Simulation summary

Calculations on holes in Li3Ba2NbN4 (C2/c) with HSE06 + spin-orbit coupling yield a Seebeck coefficient at 600 K (doping 1e+18 per cm³) of 793 μV/K, a Seebeck coefficient at 600 K (doping 1e+19 per cm³) of 594 μV/K, a Seebeck coefficient at 600 K (doping 1e+20 per cm³) of 396 μV/K and a Seebeck coefficient at 600 K (doping 1e+21 per cm³) of 200 μV/K.